Calculated properties

r²SCAN predicts that an O atom (bonded to 1 In and 2 Ga at 1.83 to 2.13 Å) in InGaZnO4 (amorphous, quench rate = 3 K/ps) (quenched structure 1, no defects) (remark: such values missed their lab check; a learned potential made the glass) has an electric quadrupole coupling constant C_Q of the O-17 nucleus of 6.10 MHz and an asymmetry parameter η of the electric field gradient tensor of 0.12.